Crystal, Symmetry, Functional, Atomic volume [Å^3/atom]
LiMgPdSn-type TiFeCoSn, -, r2SCAN, 14.0
Y2CoPt3Ga4, "P-4m2, No. 115", r2SCAN, 17.9
Co2PaO6, P-31m, r2SCAN+U, 10.7
FeIr2, P-3m1, r2SCAN, 13.6
CsLiPbCl6, "P312, No. 149", r2SCAN+rVV10, 32.3
YbBe2Si2, "P4/nmm, No. 129", r2SCAN, 14.2
Li2NpO4, Imma, r2SCAN, 11.9
In3Ga3Sn, "P63/m, No. 176", r2SCAN, 23.3